{"formula": "diffusion of the Al vacancy along the coincidence interface of NiAl(110) with O-terminated α-quartz SiO2(0001)", "case": "commensurate 15:8 interface supercell, rotated 30°, SiO₂ strained 2.9%/0.8%", "xc": "DFT-r2SCAN", "remark": "this method missed its lab check; an idealized interface", "defect formation energy at the boundary minus that of the same defect in bulk NiAl [eV]": -1.34}